Calculated properties

With GGA-PBEsol, we obtain for Ba3Ti2O7 [Fmm2] (+2% biaxial strain in the (001) plane) (remark: doubtful) a hole conductivity effective mass (directional harmonic mean) of 1.461 m₀ and an E_strained − E_unstrained of 8.180 meV atom⁻¹.
With GGA-PBEsol, we obtain for lithium calcium aluminum fluoride (LiCAF) (under biaxial strain of -1.5% in the (0001) plane) a unit cell dimension a of 4.928 Å, a cell length c of 9.778 Å, a ρ_calc of 3.035 g/cm³, an average nearest-neighbour interatomic distance of 1.881 Å, a shortest Li–X distance (X in the first shell) of 1.977 Å and a distance from lithium to the furthest atom in its first coordination sphere of 1.977 Å. When unstrained LiCaAlF6 (P-31c) is measured, a = 5, c = 9.65 Å (single crystal). When unstrained LiCaAlF6 (colquiriite, P-31c) is measured, the density is 2.95 g/cm³ (calculated from X-ray cell).
Calculations on the ruthenium germanide Ru₂Ge₃ [I4/mmm, tetragonal] with RPBE yield a net magnetization of 0.18 μB/atom.
With r²SCAN, we obtain for scheelite-type KO₄I a calculated energy band gap of 2.93 eV.
With GGA-PBEsol, we obtain for ordered Ti₀.₅Hf₀.₅O₂ [Cmmm, orthorhombic] (under biaxial strain of +1.6% in the (001) plane) a volume per atom of 11.6 Å³ per atom.
With GGA-PBE, we obtain for the potassium lanthanum chromium oxide KLaCr₂O₆ [P4/mmm, tetragonal] a unit cell dimension a of 3.885 Å, a cell length c of 7.557 Å, a ρ_calc of 5.504 g/cm³, an average nearest-neighbour interatomic distance of 2.060 Å, a shortest O–X distance (X in the first shell) of 1.824 Å and a distance from oxygen to the furthest atom in its first coordination sphere of 1.954 Å.
Calculations on ordered Sn₀.₃₇₅Si₀.₁₂₅Ge₀.₅ [P3m1, trigonal] (under biaxial strain of +1.5% in the (0001) plane) with GGA-PBE yield an out-of-plane strain normal to (0001) of -0.579 %.
With r²SCAN+rVV10, we obtain for the cobalt zinc oxide CoZnO₂ [P1, triclinic] (same cell size and shape as MnZnO₂) (remark: doubtful: so small a gap may close between the k-points) a calculated energy band gap of 0.09 eV.